With r2SCAN meta-GGA, we obtain for Zn2HgTe3 (space group Cc) a formation enthalpy of -0.44 eV/atom.
With r2SCAN meta-GGA, we obtain for NdSrSi4 (space group I-4m2) a formation enthalpy of -0.54 eV/atom.